r2SCAN run on polar orthorhombic (Pca21) Hf0.5Zr0.5O2 with Mg on 3.12% of the cation sites and compensating vacancies on 1.56% of the O sites, film constrained in plane to the (111) net of the polar phase, biaxially strained by +2%, own lowest-energy orientation, alloy modeled by one Zr16Hf15MgO63 SQS (remark: not checked against measurements) finished: relative energy (polar Pca2_1 film = 0) = 0.0 meV per formula unit